Computed values

Within r²SCAN+rVV10, GeCl4 adsorbed on α-quartz SiO2(0001) with 9.7 geminal silanols per nm² (coverage 0.70 per nm², intact) is found to have a slab deformation energy of 0.01 eV, an adsorbate strain energy (distortion/interaction analysis) of 0.01 eV, an interaction energy of the deformed adsorbate and surface of -0.43 eV, an E$_{c}$^nl contribution to E$_{ads}$ of -0.28 eV, a ΔZPE_ads of 0.01 eV and a highest harmonic wavenumber of the adsorbate of 444 cm^-1.

one Cd atom on free-standing graphene with a four-atom hole (one C and its three neighbours) was studied in rev-vdW-DF2 on r²SCAN+rVV10 geometries (remark: not checked against measurements; the saddle is unconfirmed), where its activation energy for penetration of the sheet from the site where it lands equals 1.96 eV.

a hafnium adatom on molybdenum (110) was studied in PBEsol (remark: the same calculation in r2SCAN+rVV10 missed its lab check on barriers), where its minimum activation energy for surface diffusion by hopping equals 0.356 eV.

Within r²SCAN, an O atom (bonded to 2 In and 1 Ga; 3.08 Å from the defect) at an O vacancy holding one H (charge -1; as H on metal; the missing O was bonded to 2 In and 1 Ga; nearest metals Ga at 1.8 Å, In at 2.2 Å, Zn at 2.7 Å, Ga at 3.0 Å and In at 3.2 Å) in reduced-density amorphous InGaZnO$_{4}$ (ρ = 4.75 g cm⁻³) (remark: not checked against measurements; a learned potential made the glass; it may ionize in a larger cell; metals trap two of the electrons, and in HSE06 such forms are almost never as stable as charge +1; without the cell's charged background, about 0.2 eV higher per unit of positive charge; with the core hole its sign may differ) is found to have an O 1s binding energy shift in the initial-state approximation, relative to the O mean in the pristine film of -0.11 eV and an initial-state O 1s core-level binding energy shift relative to the same atom in the defect-free structure of 0.20 eV.

Within RPBE//r²SCAN+rVV10, the reaction Si2H6(g) → Si2H5* + H* (dissociative adsorption) at the two atoms of one dimer (bare Ge and bare Ge) on otherwise Cl-covered Ge(001)-2×1 (2.56 nm² cell) (remark: not checked against measurements) is found to have a pre-reaction adsorption energy, negative when bound of 0.10 eV and an energy change on going from the separated reactants to the product of -0.76 eV.

Within CCSD(T)//PBE0-D3(BJ), the gas-phase reaction B(OtBu)3 + NH3 → B(NH2)(OtBu)2 + tBuOH (remark: not checked against measurements) is found to have a molar enthalpy of reaction, Δ_rH_m, at 298 K of 42.8 kJ/mol.

Within PBEsol, V_Ta–V_Si complex in hexagonal tantalum disilicide (TaSi$_{2}$) in P6$_{2}$22, hexagonal (remark: the same calculation in r2SCAN missed its lab check on diffusion in compounds; a lower path may exist) is found to have a migration barrier perpendicular to the c axis of 2.82 eV, a basal-plane diffusion activation energy Q, E$_{f}$ + E$_{m}$, stoichiometric composition at 300 °C of 6.95 eV, a migration barrier along c of 2.82 eV and a Q∥c (formation plus migration), stoichiometric crystal at 300 °C of 6.95 eV.

Within rev-vdW-DF2 on r²SCAN+rVV10 geometries, the reaction B-O + HF → B-F + H-O of one molecule with one B-O bond in BPSG with an atomic ratio B:P:Si = 3:2:14 (modeled as Si$_{28}$B$_{6}$P$_{4}$O$_{75}$) (at a single typical bond 1.36 Å long, where the attacked boron has 3 B–O bonds and the leaving oxygen has 1 O–B and 1 O–Si bonds 124° apart) (remark: not checked against measurements; the glass is a bond-switching model) is found to have an E(pre-reaction complex) − E(empty glass) − E(free molecule) of -0.35 eV.

Mn-for-Hf substitution at the (010)-plane 180° ferroelectric domain wall in o-phase (Pca2_1) Hf$_{0.5}$Zr$_{0.5}$O$_{2}$ (with tetragonal displacements inverted across the wall and no slip of the polar layers, giving local Pbca order, alternating cation planes normal to c, charge state 0, defect occupying (0, 0, 0) in reduced coordinates of the nonpolar parent, 53 Å² of wall per defect, wall motion taking oxygen across the cation plane) was studied in HSE06 on r²SCAN+rVV10 geometries (remark: not checked against measurements), where its easier-direction activation barrier for a domain-wall step across the defect equals 0.841 eV, its ΔE‡ of the domain-wall step through the defect, harder direction equals 1.150 eV, its overall activation energy for the domain wall to cross the defect, easier direction equals 1.178 eV, its overall activation energy for the domain wall to cross the defect, harder direction equals 1.178 eV and its E$_{b}$ of the pristine domain wall (same wall area) equals 0.849 eV.

Within r²SCAN-D4//ωB97X-D3(BJ), the gas-phase dissociative ionization e⁻ + SiClBr3 → SiClBr2 + Br⁺ + 2 e⁻ (remark: not checked against measurements) is found to have a thermochemical reaction threshold ΔE(0 K) of 15.52 eV.

Within transition-state theory on rev-vdW-DF2//r²SCAN+rVV10, the reaction Si-H* + InMe3 → Si-InMe2* + CH4 (ligand exchange on a hydrogen-ended surface) on (111) face of silicon with one hydrogen atom chemisorbed on every outermost atom (in-plane supercell area of 1.15 nm²) (remark: not checked against measurements) is found to have a base-10 logarithm of the forward reaction rate constant (s⁻¹) from the adsorbed complex at 300 °C of 2.4 and a base-10 logarithm of the forward reaction rate constant (s⁻¹) from the adsorbed complex at 400 °C of 3.8.

Within ωB97M-V//ωB97X-D3(BJ), the gas-phase dissociation SiF2(NH2)⁺ → SiF2⁺ + NH2 (remark: not checked against measurements) is found to have a dissociation energy (T = 0 K) of 5.73 eV.

Within r²SCAN+rVV10, Si(OEt)4 adsorbed on bare Pt(111) (associative (non-dissociative) adsorption at 0.94 nm⁻²) (remark: this method missed its lab check) is found to have a binding energy to the surface (negative if bound) of -1.59 eV.

Within B2GP-PLYP-D3(BJ)//ωB97X-D3(BJ), gaseous Ge(SH) (name: (sulfanyl)germanium) (remark: not checked against measurements) is found to have an ionisation energy (vertical) of 7.35 eV, an adiabatic IP of 7.30 eV, a VEA of 0.74 eV, an adiabatic electron affinity of 0.92 eV and an anion vertical detachment energy of 1.04 eV.

Within r²SCAN+rVV10 with HSE06 band edges, Ce incorporated on the W sublattice (CeW) in 2H-tungsten diselenide (using elemental reference phases for the atomic chemical potentials) (remark: not checked against measurements) is found to have a defect formation energy with E$_{F}$ halfway between the VBM and CBM of -0.46 eV and a defect charge state q (E$_{F}$ at midgap) of -1 e.

Within r²SCAN + spin-orbit coupling, tetragonal Ni$_{2}$CaP$_{2}$ in I4/mmm, tetragonal (remark: not checked against measurements) is found to have a (ρ₀λ)_a, constant mean free path of 13.8 ×10⁻¹⁶ Ω m², a ρ₀λ product along c (constant mean free path approximation) of 10.1 ×10⁻¹⁶ Ω m² and a direction-averaged ρ₀λ product (constant mean free path approximation) of 12.3 ×10⁻¹⁶ Ω m².

Within LAK on r²SCAN geometries, an O atom (bonded to 1 In and 3 Zn at 1.99 to 2.11 Å) in amorphous InGaZnO_x (In/Ga/Zn molar ratio 4/2/3) (pristine, quenched model 6) (remark: such values missed their lab check; a learned potential made the glass) is found to have a ¹⁷O NMR quadrupolar coupling parameter C_Q of 1.49 MHz.

the gas-phase dissociation Se(tBu)Cl → SeCl + tBu was studied in ωB97M-V//ωB97X-D3(BJ) (remark: not checked against measurements), where its D_0 equals 2.50 eV.

the homogeneous gas-phase silylation step Rh(CH$_{2}$CHCH$_{2}$)$_{3}$ + SiHCl$_{3}$ → Rh(CH$_{2}$CHCH$_{2}$)$_{2}$(SiCl$_{3}$) + CH$_{3}$CHCH$_{2}$ was studied in ωB97M-V//ωB97X-D3(BJ) (remark: not checked against measurements), where its enthalpy of activation at 298 K (singlet pathway, from separated reactants) equals 25.4 kJ/mol.

an O dangling bond (backed by two Hf) with F in place of the O near the interface of amorphous HfO2 on monolayer WSe2 (at a depth of 1.5 Å in amorphous HfO$_{2}$ from interface 1) was studied in r²SCAN+rVV10 (remark: one site in one model; shallow levels aren't counted), where its equilibrium defect charge for any Fermi-level position within the band gap of monolayer WSe$_{2}$ equals 0.00 e.

Within ωB97M-V//ωB97X-D3(BJ), the gas-phase electron-impact dissociative ionization IrClBr$_{2}$ + e⁻ → Br⁺ + IrClBr + 2e⁻ (remark: not checked against measurements) is found to have a thermochemical reaction threshold ΔE(0 K) of 13.52 eV.

Within ωB97M-V//r²SCAN+rVV10, the reaction O-[C3H9Si]* + GaMe3 → O-GaMe2* + [C3H9Si]Me (GaMe3 = trimethylgallium) at a full inhibitor layer of (dimethylamino)trimethylsilane (bound by SiMe3(NMe2) + H* → SiC3H9* + C2H7N; 2.7 per nm²), less one molecule per cell, on amorphous Al2O3 with 7.2 OH per nm² (1.11 nm² cell) (remark: not checked against measurements; an unconfirmed saddle; one patch of a glass that a learned potential made; the slab has a lower form) is found to have a transition-state energy relative to the separated reactants of 1.00 eV and an activation energy E$_{a}$ referenced to the adsorbed state of 2.31 eV.

Within HSE06, Ta incorporated on the Hf sublattice (TaHf) in m-hafnium oxide (charge-state-specific ground-state geometry) (remark: not checked against measurements) is found to have a charge-state -1 relaxation volume, Fermi level pinned to the valence band edge of 1.3 Å3 and a relaxation volume (charge state -1, electron reservoir at the CBM) of 1.2 Å3.

Within r²SCAN+rVV10, a monolayer of ZrSe$_{2}$ atop a polar Ga$_{2}$Se$_{3}$ monolayer isostructural with α-In$_{2}$Se$_{3}$ (1×1 on 1×1 unit cells, mismatch taken up by the polar layer, its dipole directed away from ZrSe$_{2}$, which is on the side with sixfold coordination) (remark: not checked against measurements) is found to have a zone-center VBM energy with the top-side vacuum level set to zero of -6.010 eV, a share of the VBM partial charge density in layer 1 from the bottom of 0.00 %, a share of the VBM partial charge density in layer 2 from the bottom of 100 %, an energy of the conduction band bottom at M with the top-side vacuum level set to zero of -5.209 eV, a projected weight of the lowest-energy conduction band state on layer 1 from the bottom of 10 % and a projected weight of the lowest-energy conduction band state on layer 2 from the bottom of 90 %.